1. RuAl(110) with 4.0 Cl per nm² on its terrace, etch step *AlCl + *Cl → AlCl2(g) (the Al is an adatom, and takes Cl from the terrace), 1.00 nm² cell: transition-state theory on RPBE//r2SCAN+rVV10 (remark: not checked against measurements; its electronic state is in doubt; r2SCAN+rVV10's magnetism here may be an artefact; the products lie above the transition state) log10 of the rate constant for crossing the barrier (in s⁻¹) at 25 °C 9.5, log10 of the rate constant for crossing the barrier (in s⁻¹) at 250 °C 11.0, log10 of the rate constant for crossing the barrier (in s⁻¹) at 600 °C 11.9
2. amorphous indium gallium zinc oxide with an atomic ratio of In:Ga:Zn = 1:3:2, O atom (neighbours Ga at 1.82 Å (which has 4 O), Zn at 1.96 Å (5 O), Ga at 2.01 Å (5 O), Zn at 2.28 Å (4 O); 3.37 Å from the defect) at interstitial H (charge -1; as H on metal; nearest metals In at 1.8 Å, Zn at 2.2 Å, Zn at 2.9 Å, Zn at 2.9 Å and Ga at 3.1 Å): r2SCAN ΔSCF (remark: not checked against measurements; a learned potential made the glass; usually not the lowest form at this charge; includes a lasting rearrangement of the glass; without the cell's charged background, about 0.2 eV higher per unit of positive charge) O 1s core-level shift (CLS) from the mean O binding energy in the pristine film 0.32 eV
3. the reaction Al(iPr-amd)I2* → AlI2* + iPr-amd* on Al/Co-terminated CoAl(110), iPr-amd: N,N'-diisopropylacetamidinate: optB88-vdW//rev-vdW-DF2 (remark: the same calculation in rev-vdW-DF2 missed its lab check; only an estimate, as no saddle converged; further bonds break past the saddle) transition-state energy referenced to the vapour-phase reactant 0.04 eV
4. low quartz (silica), substitutional P impurity at the O site (P_O), net spin 1 μB at charge 0 and 0 μB at charge -1: HISS (remark: this method missed its lab check) (0/-1) defect level above the top of the valence band 5.72 eV, (0/-1) defect level below the bottom of the conduction band 3.25 eV
5. wurtzite AlN doped with 8.33% B on the cation sites, (0001) film at 0% biaxial strain, one quasi-random Al44B4N48 cell, single domain: DFT-PBEsol (remark: not checked against measurements) e33 piezoelectric coefficient 1.51 C m⁻², e31 piezoelectric coefficient -0.60 C m⁻², e15 piezoelectric coefficient -0.29 C m⁻², effective thin-film piezoelectric coefficient e31,f -1.06 C m⁻²
6. Al3Sc (Pm-3m), interstitial B, under 1 bar each of B2H6 and H2, if no compound forms: DFT-r2SCAN (remark: not checked against measurements) log10 of the boron solubility (atoms per host atom) at 100 °C -15.2, log10 of the boron solubility (atoms per host atom) at 400 °C -6.2
7. zincblende gallium arsenide (F4̄3m, No. 216), vacancy–H complex (Vac_As–Hᵢ), charge +1, spin 1/2, about Cs symmetry, nucleus: As with 4 Ga at 2.45 Å, 6.22 Å from the atom with the most spin: DFT-HSE06 (remark: this charge is never the stable one) Voronoi spin population of the atom 0.017 electrons, Ns↑ − Ns↓ in the atom's PAW sphere 0.002 electrons, site-projected net spin of p character (PAW sphere) 0.007 electrons
8. tantalum impurity at the (101̄1)[12̄10] symmetric tilt boundary in hexagonal close-packed ruthenium, one solute atom per 0.66 nm²: DFT-r2SCAN (remark: this method missed its lab check) impurity segregation energy from substitutional solution in bulk ruthenium, energetically most favourable site (negative if bound) -0.37 eV